formula	space group	case	theory	remark	surface energy [J/m2]	experiment
Zr2IrPtSi2	Pmn21	(100) surface, 5.8 Å film	PET-OMAD-S (machine-learned potential)	-	2.44	-
Ag2 Ga1 Zn8(100) slab	C2/m, No. 12	13.4 Å thin film	HSE12	doubtful: it includes the strain energy of another functional's geometry	0.96	-
face-centered cubic Zr(110) slab	-	14.2 Å thin film	r²SCAN	-	1.74	Zr (α (hcp), P63/mmc): mean surface energy 1.9 J/m²
Mo1 Nb3 Ru2(110) slab	P4/mmm, No. 123	4.5 Å thin film	r²SCAN	-	2.37	-
L12 AgCu3(111) slab	Pm-3m, No. 221	8.6 Å thin film	EAM (force field)	-	1.25	-
Mn3Fe3Ni4	P4/mmm	(110) surface, 5.2 Å film	HISS	doubtful: it includes the strain energy of another functional's geometry	0.34	-
Pd1 Ta5(110) slab	P4/mmm, No. 123	9.3 Å thin film	HSE06	doubtful: it includes the strain energy of another functional's geometry	2.57	-
B2 Nb4 S1 Sn1(11-20) slab	P-6m2, No. 187	4.9 Å thin film	HSE06	doubtful: it includes the strain energy of another functional's geometry	2.50	-
Cu1 O2 Rb1(100) slab	C2/c, No. 15	6.4 Å thin film	PBEsol+U+D3	doubtful: it includes the strain energy of another functional's geometry	0.43	-
Ag3 P1 Te4(100) slab	Pmn2_1, No. 31	8.6 Å thin film	r²SCAN	-	0.21	-
NaNiO2	Pmmn	(010) surface, 11.3 Å film	PET-OMat-S (machine-learned potential)	-	0.34	-
As1 Cu1 Se1(100) slab	Pnma, No. 62	17.4 Å thin film	PBEsol	-	0.41	-
As2 Cs2 In2 O1(110) slab	C2/m, No. 12	12.1 Å thin film	LDA	doubtful: it includes the strain energy of another functional's geometry	0.48	-
HfGaAl	P4/nmm	(001) surface, 20.9 Å film	LDA	doubtful: it includes the strain energy of another functional's geometry	1.77	-
Bi3SbTe2	C2/c	(010) surface, 20.9 Å film	SevenNet-0 (machine-learned potential)	-	0.13	-
Au1 In4 Sb1(11-20) slab	R-3m, No. 166	9.2 Å thin film	r2SCAN+SOC	doubtful: it includes the strain energy of another functional's geometry	0.46	-
CdZn3S4	Cm	(010) surface, 3.9 Å film	HSE06	-	0.31	-
As1 Hf2(10-10) slab	P-62m, No. 189	18.7 Å thin film	HSE12	doubtful: it includes the strain energy of another functional's geometry	1.42	-
Pb3 S1 Se4 Sn2(100) slab	I4/mmm, No. 139	4.2 Å thin film	optPBE-vdW	doubtful: it includes the strain energy of another functional's geometry	0.29	-
Ru1 Si1 Zn2(10-10) slab	P6_3/mmc, No. 194	10.3 Å thin film	r2SCAN+SOC	-	1.96	-
BaPd4B	Pnma	(001) surface, 6.0 Å film	r²SCAN	-	0.98	-
Al2 Ni2 Y1(100) slab	I4/mmm, No. 139	5.9 Å thin film	HSE06	doubtful: it includes the strain energy of another functional's geometry	1.56	-
In4 Ni1 Sr1(110) slab	Cmcm, No. 63	12.9 Å thin film	SOGGA	doubtful: it includes the strain energy of another functional's geometry	0.95	-
InGaTe3	C2	(100) surface, 19.1 Å film	PBEsol	doubtful: the cell's symmetry or starting geometry may have kept it from a lower structure	0.44	-
Co1 Rh1 Ta1 Zn1(100) slab	I-4m2, No. 119	8.0 Å thin film	PBEsol	-	2.63	-
Sr3SSe2	Immm	(010) surface, 6.1 Å film	r²SCAN	-	0.41	-
Co4 Zn1(110) slab	I4/m, No. 87	3.9 Å thin film	MACE-MPA-0 (machine-learned potential)	-	2.41	-
Au2 Hf1 Zn1(110) slab	Fm-3m, No. 225	9.2 Å thin film	r²SCAN	-	1.40	-
In1 Ni2 Sc2(100) slab	P4/mbm, No. 127	7.1 Å thin film	LDA	doubtful: it includes the strain energy of another functional's geometry	1.78	-
Mo4 Pt1 Ta5(101) slab	P4/mmm, No. 123	12.6 Å thin film	WC	doubtful: it includes the strain energy of another functional's geometry	3.21	-
ScRhPtIn	I-4m2	(100) surface, 6.4 Å film	PBEsol	-	1.66	-
SrMg2Ag2Sn2	R-3m	(10-10) surface, 6.8 Å film	LDA	doubtful: it includes the strain energy of another functional's geometry	1.14	-